Calculated properties

- cubic Sr₂ScReO₆ (Fm3̄m), (001) plane strained biaxially by +1.5%: optB86b-vdW electronic DOS in a window of about ±0.2 eV centered on the Fermi energy 0.439 states/eV per atom